{"formula": "gaseous IrH(PF3)4", "case": "name: hydridotetrakis(trifluorophosphine)iridium", "xc": "ωB97X-D3(BJ)", "Hirshfeld charge of the iridium atom [e]": -0.23, "Hirshfeld charge of the hydrogen atom [e]": -0.02, "least positive Hirshfeld charge on one trifluorophosphine ligand [e]": 0.05, "most positive Hirshfeld charge on one trifluorophosphine ligand [e]": 0.10}
{"formula": "gas-phase reaction SiH3(NsBu2) + HF → SiH2F(NsBu2) + H2", "xc": "transition-state theory on PBE0-D3(BJ)", "remark": "not checked against measurements; the barrier from the reactants' complex may be much higher", "log10 of the effective first-order rate constant in s⁻¹ for 100 Pa of coreactant at 200 °C": -9.0, "log10 of the effective first-order rate constant in s⁻¹ for 100 Pa of coreactant at 300 °C": -7.1, "log10 of the effective first-order rate constant in s⁻¹ for 100 Pa of coreactant at 400 °C": -5.6}